Al1 Ge2 Sb1 [I$\bar{4}$2d, no. 122], -0.8% biaxial strain in the (001) plane; optB86b-vdW; total energy per atom referenced to zero strain 0.961 meV/atom; average in-plane normal stress (+ tensile, − compressive) -0.716 GPa